DFT results

crystal; symmetry; system; theory; remark; result
InGa3TlSb5; R3m; -; HSE; -; theoretical electronic band gap 0.00 eV
CaPtPb2O6; Cmmm; -; MS-B86bl; doubtful: the average over energy may be far from the value at the Fermi level itself, and can even change the other way; density of states within about 0.2 eV of the Fermi energy 0.333 states/eV per atom
AuCuGaAl; Cmme; -; r²SCAN+SOC; -; density of states within about 0.2 eV of the Fermi energy 0.257 states/eV per atom
MgP2O6; P-31m; on the lattice of MgAs2O6; HSE12s; -; theoretical direct band gap 6.226 eV
CaLaIn4; Imm2; -; vdW-DF-C09; -; density of states within about 0.2 eV of the Fermi energy 0.541 states/eV per atom
Mn2FeNi; Pmm2; at 4 GPa; LAK; -; volume per atom 10.5 Å³ per atom
Bi3AsSe6; R3m; +2% biaxial strain in the (0001) plane; GFN1-xTB (tight binding); without LO-TO splitting; top zone-centre optical mode 235 1/cm
BaZnGe; P63/mmc; +2.4% biaxial strain in the (0001) plane; r²SCAN; without LO-TO splitting; top zone-centre optical mode 171 1/cm
Cd3Pd; I4/mmm; -; r²SCAN; -; "density of states within about 0.2 eV of the Fermi energy 0.295 states/eV per atom; mean carrier speed at the Fermi energy 10.69 10⁵ m/s; unscreened plasma energy averaged over polarisation directions 7.598 eV; Drude ħω_p (ab-plane component) 8.079 eV; Drude plasma frequency for light polarized along c 6.531 eV; directionally averaged resistivity–mean free path product 10.34 10⁻¹⁶ Ω m²"
TaTiN2; Pmc2_1; -; GGA-PBEsol; -; ΔHf -1.13 eV/atom
Zr3TiN; Pm-3m; -; HSE; -; lowest ω_opt(Γ) (< 0 if imaginary) 135.0 1/cm
Nb2IrPt5; I4/mmm; -; HSE; -; volume per atom 15.4 Å³ per atom
CoIr3Sb4Te4; R3; -2.4% biaxial strain in the (0001) plane; HSE; -; lattice strain Δd/d0 of the (0001) planes 1.481 %
MgCd3Se2S2; Cmm2; -; LDA; -; ΔHf -0.80 eV/atom
Lu2S2Te; P-3m1; -; r²SCAN; without LO-TO splitting; top zone-centre optical mode 291 1/cm
Cs2SeI4; I4/mmm; -; CHGNet 0.3.0+D3(BJ) (machine-learned potential); -; volume per atom 49.5 Å³ per atom